DFT results

Compound  Symmetry  Theory  Remark  Result
InSnTe  R-3m  r²SCAN+rVV10  -  volume 35.8 Å³/atom
Al2Sr3P4  C2/c  r²SCAN's bands fitted to HSE06's (with spin-orbit coupling)  -  band gap of the bands used, in HSE06 with spin-orbit coupling 1.95 eV
PtSeS  P3m1  DFT (r2SCAN)  -  volume 21.6 Å³/atom
Ir3Y2Dy2  I213  Meep, on r²SCAN  -  wire-grid extinction ratio at 365 nm 31.9 dB; wire-grid transmittance at 365 nm 68 %
AlTi3O  Cmcm  DFT (r2SCAN)  -  bulk modulus 156 GPa
PrTl3S3  P21/m  HSE06+D3  relaxed again to a volume 11% smaller than its try's  highest vibration at Γ, without the longitudinal shift, in HSE06 280 cm⁻¹; scattering efficiency of the strongest Raman line between 150 and 450 cm⁻¹ in HSE06 454.0 10⁻⁹ per cm and steradian; share of the strongest Raman line between 150 and 450 cm⁻¹ in the spectrum's area, in HSE06 9 %; scattering efficiency of all the Raman lines between 150 and 450 cm⁻¹, longitudinal ones aside, in HSE06 1348.5 10⁻⁹ per cm and steradian; strongest Raman line between 150 and 450 cm⁻¹ in HSE06 187 cm⁻¹
NiMgLa2O6  R-3  r²SCAN+U with the gap of HSE06, with independent particles  -  film's extinction coefficient k at 365 nm 0.50; film's refractive index n at 365 nm 3.38
ZnCd2Hg2Te5  I-4m2  DFT (r2SCAN)  -  volume 33.9 Å³/atom